First-principles data

crystal	symmetry	method	theoretical least direct gap with spin-orbit coupling [eV]
UGeSe4	P2/m	r²SCAN+rVV10	0.18
C$_{12}$H$_8$Cl$_2$N$_2$O$_2$Os	Pc	r²SCAN+rVV10	2.13
PtTiS$_4$	C2/m	r²SCAN+rVV10	0.61
RaSn(BO$_3$)$_2$	R$\bar{3}$	r2SCAN	4.50
C$_{24}$H$_{20}$I$_8$N$_2$	P$\bar{1}$	r²SCAN+rVV10	1.29
Tl$_2$GeAs$_2$S$_6$	P$\bar{3}$	r²SCAN+rVV10	1.00
CsAgHgS$_2$	Cmme	r²SCAN+rVV10	1.99
BaSr$_2$Te$_3$	Immm	r²SCAN+rVV10	2.31
BiMoO$_4$Cl	C2/m	r2SCAN	3.15
LaAlTe$_3$	Pnma	r²SCAN+rVV10	0.84
PbBi$_2$Po$_2$S$_2$	R$\bar{3}$m	r²SCAN+rVV10	0.16
CdReO4F	C2/m	r2SCAN	4.11
Cs$_2$NaIrF$_6$	Fm$\bar{3}$m	r2SCAN	2.53
CsGeSbBr$_6$	P312	r²SCAN+rVV10	2.90
BaBiTaO$_6$	P$\bar{3}$1c	r2SCAN	2.09
Hg$_3$OCl$_4$	P2$_1$3	r2SCAN	2.01